r2SCAN meta-GGA run on HoNiGa4 [Cmcm] finished: 44 component of the elastic stiffness tensor in Voigt notation = 45.7 GPa, 55 component of the elastic stiffness tensor in Voigt notation = 70.9 GPa, 66 component of the elastic stiffness tensor in Voigt notation = 50.7 GPa
r2SCAN meta-GGA run on Y4IrAg [F-43m] finished: 11 component of the elastic stiffness tensor in Voigt notation = 101 GPa, 12 component of the elastic stiffness tensor in Voigt notation = 45.9 GPa, 44 component of the elastic stiffness tensor in Voigt notation = 23.0 GPa
r2SCAN meta-GGA run on Ba₂Ag₂Al₃ intermetallic [C2/m, monoclinic] finished: 44 component of the elastic stiffness tensor in Voigt notation = 26.5 GPa, 55 component of the elastic stiffness tensor in Voigt notation = 9.1 GPa, 66 component of the elastic stiffness tensor in Voigt notation = 4.2 GPa, 15 component of the elastic stiffness tensor in Voigt notation = -8.7 GPa, 25 component of the elastic stiffness tensor in Voigt notation = 2.4 GPa, 35 component of the elastic stiffness tensor in Voigt notation = -1.9 GPa
r2SCAN meta-GGA run on La₂Mg₁₂In₇ intermetallic [P3̄, trigonal] finished: 11 component of the elastic stiffness tensor in Voigt notation = 64.6 GPa, 12 component of the elastic stiffness tensor in Voigt notation = 39.9 GPa, 13 component of the elastic stiffness tensor in Voigt notation = 32.2 GPa, 33 component of the elastic stiffness tensor in Voigt notation = 70.5 GPa, 44 component of the elastic stiffness tensor in Voigt notation = 21.5 GPa, 14 component of the elastic stiffness tensor in Voigt notation = -9.0 GPa
r2SCAN meta-GGA run on CaH₄C₄O₆ [C222₁, orthorhombic] finished: 11 component of the elastic stiffness tensor in Voigt notation = 126 GPa, 12 component of the elastic stiffness tensor in Voigt notation = 21.3 GPa, 13 component of the elastic stiffness tensor in Voigt notation = 36.9 GPa, 22 component of the elastic stiffness tensor in Voigt notation = 140 GPa, 23 component of the elastic stiffness tensor in Voigt notation = 32.1 GPa, 33 component of the elastic stiffness tensor in Voigt notation = 65.3 GPa
r2SCAN meta-GGA run on YScO2S [P4mm] finished: 11 component of the elastic stiffness tensor in Voigt notation = 204 GPa, 12 component of the elastic stiffness tensor in Voigt notation = 63.8 GPa, 13 component of the elastic stiffness tensor in Voigt notation = 69.7 GPa, 33 component of the elastic stiffness tensor in Voigt notation = 156 GPa, 44 component of the elastic stiffness tensor in Voigt notation = 16.7 GPa, 66 component of the elastic stiffness tensor in Voigt notation = 83.3 GPa
r2SCAN meta-GGA run on CsBePO4 [Pnma] finished: 44 component of the elastic stiffness tensor in Voigt notation = 65.9 GPa, 55 component of the elastic stiffness tensor in Voigt notation = 53.6 GPa, 66 component of the elastic stiffness tensor in Voigt notation = 30.9 GPa
r2SCAN meta-GGA run on Fe₅Ni₃ intermetallic [Cmmm, orthorhombic] finished: 11 component of the elastic stiffness tensor in Voigt notation = 196 GPa, 12 component of the elastic stiffness tensor in Voigt notation = 177 GPa, 13 component of the elastic stiffness tensor in Voigt notation = 145 GPa, 22 component of the elastic stiffness tensor in Voigt notation = 316 GPa, 23 component of the elastic stiffness tensor in Voigt notation = 88.3 GPa, 33 component of the elastic stiffness tensor in Voigt notation = 305 GPa
r2SCAN meta-GGA run on Sr₂Ca₃Mg₃ intermetallic [Immm, orthorhombic] finished: 11 component of the elastic stiffness tensor in Voigt notation = 26.6 GPa, 12 component of the elastic stiffness tensor in Voigt notation = 11.9 GPa, 13 component of the elastic stiffness tensor in Voigt notation = 19.4 GPa, 22 component of the elastic stiffness tensor in Voigt notation = 36.0 GPa, 23 component of the elastic stiffness tensor in Voigt notation = 10.2 GPa, 33 component of the elastic stiffness tensor in Voigt notation = 25.8 GPa
r2SCAN+rVV10 run on C10H12O4 [P-1] finished: 11 component of the elastic stiffness tensor in Voigt notation = 30.4 GPa, 12 component of the elastic stiffness tensor in Voigt notation = 6.1 GPa, 13 component of the elastic stiffness tensor in Voigt notation = 22.0 GPa, 22 component of the elastic stiffness tensor in Voigt notation = 18.0 GPa, 23 component of the elastic stiffness tensor in Voigt notation = 5.1 GPa, 33 component of the elastic stiffness tensor in Voigt notation = 30.7 GPa
r2SCAN meta-GGA run on zirconium niobium nickel silicide ZrNbNiSi₂ [C2/m, monoclinic] finished: 44 component of the elastic stiffness tensor in Voigt notation = 122 GPa, 55 component of the elastic stiffness tensor in Voigt notation = 110 GPa, 66 component of the elastic stiffness tensor in Voigt notation = 121 GPa, 15 component of the elastic stiffness tensor in Voigt notation = 1.8 GPa, 25 component of the elastic stiffness tensor in Voigt notation = 0.5 GPa, 35 component of the elastic stiffness tensor in Voigt notation = 0.8 GPa
r2SCAN+U run on barium nickel iron oxide BaNi₃FeO₈ [C2/m, monoclinic] finished: 46 component of the elastic stiffness tensor in Voigt notation = -5.0 GPa